First-principles data

| Formula | Symmetry | Case | Method | Result |
|---|---|---|---|---|
| Zn₂SeTe | R3m, #160 | - | PET-MAD-S 1.6 (machine-learned potential) | minimum optical phonon frequency ω_min at the Γ point (imaginary modes negative) 52.32 cm⁻¹ |
| Fe₄Mn | I4/mmm, #139 | - | PET-OMat-S (machine-learned potential) | minimum optical phonon frequency ω_min at the Γ point (imaginary modes negative) 122.7 cm⁻¹ |
| wurtzite ZnS | P63mc | +1.6% uniaxial strain along [11-20] | Stillinger-Weber (force field) | minimum optical phonon frequency ω_min at the Γ point (imaginary modes negative) 84.88 cm⁻¹ |
| FeNaK₂F₆ double perovskite | - | at the lattice parameters of Rb₂NaFeF₆ | PBE | minimum optical phonon frequency ω_min at the Γ point (imaginary modes negative) -49.36 cm⁻¹ |
| HfSn3O8 | I-42m | - | PBEsol | minimum optical phonon frequency ω_min at the Γ point (imaginary modes negative) -116.7 cm⁻¹; mean electronic dielectric constant ε_∞ 5.250; mean long-wavelength refractive index 2.291 |
| Sr2ZrCAs4 | C2/m | - | PET-MAD-S 1.6 (machine-learned potential) | minimum optical phonon frequency ω_min at the Γ point (imaginary modes negative) -370.1 cm⁻¹ |
| Cs₂HfCl₆ (cesium hafnium chloride) | Fm3̄m, #225 | - | PBE | minimum optical phonon frequency ω_min at the Γ point (imaginary modes negative) 36.49 cm⁻¹ |
| ZnGeO₂ | Cmc2₁, #36 | - | MACE-MPA-0 (machine-learned potential) | minimum optical phonon frequency ω_min at the Γ point (imaginary modes negative) -135.3 cm⁻¹ |